Computed values

- clean (111) surface of copper, surface Cu atom (bonded to 9 Cu, and to N of the adsorbate; 0.2 Å above the adsorbate-free surface's top heavy atom) beside intact adsorbed HNMe2, areal coverage of 1.14 per square nanometer: r2SCAN+rVV10 min. Cu-Cu bond distance 2.55 Å, longest Cu–Cu bond 2.62 Å, d(Cu–N_ads) 2.12 Å